compound; case; method; remark; result
the gas-phase oxidative addition RhCl(PF3) + SiH2Cl2 → RhH(SiHCl2)Cl(PF3); -; PW6B95-D3(BJ)//ωB97X-D3(BJ); "the same calculation in ωB97M-V missed its lab check on activation energies; a lower saddle may exist; one step's saddle wasn't found in DFT"; transition-state enthalpy at 298 K (relative to the separated reactants, triplet path, step 2 of 2) 34.4 kJ/mol
reaction WOF4(g) + 5 SiH4(g) → WSi2(s) + 2 SiF2(g) + SiO(g) + 10 H2(g); -; optB88-vdW//rev-vdW-DF2; this method missed its lab check, putting depositions too far uphill; "electronic reaction energy 0.42 eV; reaction free energy with each gas at 1 bar (200 °C) -3.96 eV; reaction free energy with each gas at 1 bar (300 °C) -4.78 eV; reaction free energy with each gas at 1 bar (400 °C) -5.62 eV"
oxygen vacancy in 1:4:1 amorphous In-Ga-Zn oxide (In:Ga:Zn cation ratio); avg. over sites; HISS; "a learned potential made the glass; not checked against measurements; in r2SCAN it would probably ionise first at most sites; a larger cell would probably lower r2SCAN's barrier at most sites"; lowest single-hop barrier (charge 0, the vacancy moves) 2.39 eV
aqueous reaction H3PO4 + [Si(OH)3(OAl(OH)3)]⁻ → [P(O)(OH)2(OAl(OH)3)]⁻ + Si(OH)4; undissociated solutes at 1 mol L⁻¹ in pure water, no explicit solvent molecules; r2SCAN-D4/SMD//B3LYP-D4; checked against only a few measurements; Gibbs energy of reaction at 25 °C -33.6 kJ/mol
gas-phase reaction WOF4 + SiH4 → W(O)HF3 + SiH3F; -; transition-state theory on ωB97M(2)//PBE0-D3(BJ); not checked against measurements; "log10 of the rate per molecule in s⁻¹ under 100 Pa of the co-reactant (200 °C) -7.8; log10 of the rate per molecule in s⁻¹ under 100 Pa of the co-reactant (300 °C) -5.9; log10 of the rate per molecule in s⁻¹ under 100 Pa of the co-reactant (400 °C) -4.6"
neutral As atom interacting with a neutral Cd atom in vacuum; lowest electronic state identified; scalar-relativistic r2SCAN; -; "highest occupied orbital energy (0.7 Å apart) -2.19 eV; highest occupied orbital energy (0.8 Å apart) -3.71 eV; highest occupied orbital energy (0.9 Å apart) -6.45 eV; highest occupied orbital energy (1 Å apart) -6.27 eV; highest occupied orbital energy (1.1 Å apart) -6.17 eV; highest occupied orbital energy (1.2 Å apart) -5.91 eV"
gas-phase dissociative ionization e⁻ + Mo(O)Et → MoO⁺ + C2H5 + 2 e⁻; -; PBE0-D3(BJ)//ωB97X-D3(BJ); "not checked against measurements; a ground state's spin is unsure"; thermochemical threshold energy at 0 K 10.27 eV
HfO2 + 12.5 at.% Fe (cation basis), orthorhombic Pbca, antipolar, with 3.12% of O sites empty to balance the dopant charge; cell and ions relaxed to zero stress, single Hf28Fe4O62 SQS cell; r2SCAN+rVV10; "not checked against measurements; an electronic state is unsure"; energy relative to the polar Pca21 phase -8.4 meV per formula unit